DFT results

the aqueous cleavage of the Si-N bond of Si(NH2)F2-NHSiH3 (a cluster model of silicon nitride) by H3PO4 with H3O⁺, 3 further explicit waters, etchant at 1 mol/L, its parts already together, associative path by ωB97M-V/C-PCM//B3LYP-D4 (remark: this method missed its lab check) => ΔG of the reactant complex vs. separated reactants (25 °C) 18.8 kJ/mol, relative free energy ΔG of the adduct IM1 at 25 °C (separated reactants taken as zero) -25.7 kJ/mol, ΔG‡(TS2, H transfer) measured from the separated reactants at 25 °C -2.8 kJ/mol, Gibbs free energy change from the separated reactants to the second intermediate, an adduct, at 25 °C -45.2 kJ/mol, Gibbs free energy of TS3 (Si-O bond formation) relative to the separated reactants at 25 °C -19.5 kJ/mol, free energy of adduct intermediate IM3 with respect to the isolated reactants at 25 °C -67.6 kJ/mol